Calculated properties

We ran GGA-PBEsol on the (11-23) surface of Zr2Ni3Si in P63/mmc (no spin) and found that its surface energy σ is 2.29 J/m².

When Zr3Cu4Si4 in Immm is calculated with r²SCAN, the density is 6.51 g/cm³, the decomposition energy ΔE$_{d}$ (compound minus competing phases) is -6 meV/atom, the cohesive energy E$_{c}$ is 5.29 eV/atom and the Fermi-level density of states is 0.43 per eV per atom.

When HgGa$_{2}$SnAs$_{4}$ in I$\bar{4}$2m, #121 is calculated with HSE06+D3, the calculated minimum vertical gap between the valence and conduction bands is 0.41 eV, the calculated E$_{g}$^SOC is 0.27 eV, the density is 6.43 g/cm³ and the decomposition energy ΔE$_{d}$ (compound minus competing phases) is 35 meV/atom.

When Sr$_{2}$NbO$_{4}$Cl in Pbcm, #57 is calculated with r²SCAN, the density is 4.05 g/cm³, the decomposition energy ΔE$_{d}$ (compound minus competing phases) is 20 meV/atom and the cohesive energy E$_{c}$ is 5.96 eV/atom.

When NbSiO$_{4}$ in I4$_{1}$/a, #88 is calculated with r²SCAN, the max. atomic moment is 0.55 Bohr magnetons, the saturation magnetisation μ_0M_s is 0.00 T and the ferromagnetic stabilization energy relative to the lowest competing magnetic order is -8 meV per magnetic atom.

We ran r²SCAN+rVV10 on Tl$_{2}$S$_{3}$ in R$\bar{3}$m, #166 and found that its heat of formation is -0.14 eV/atom.

When Rh$_{3}$Sn$_{2}$ in P$\bar{3}$m1, #164 is calculated with r²SCAN, the cell volume per atom is 17.8 Å³ per atom.

We ran r²SCAN+rVV10 on Cu$_{2}$ZnSiSeS$_{3}$(001) surface in Cm, #8 and found that its semilocal EA is 3.29 eV and its ionisation potential from a semi-local functional is 4.75 eV.